Nb3CrC2 (Cm, monoclinic) was studied in DFT-PBEsol, where its average of the 3 shortest interatomic distances from the Cr site equals 2.006 Å.
Ta2NbCrV2C4 (Pm, monoclinic) was studied in DFT-PBE, where its average of the 3 shortest interatomic distances from the Cr site equals 1.976 Å.